DFT results

[GW (G₀W₀@r2SCAN)] Cd2HgZn2Te5 [#119], same cell size and shape as Mg2HgZn2Te5: theoretical energy gap = 1.60 eV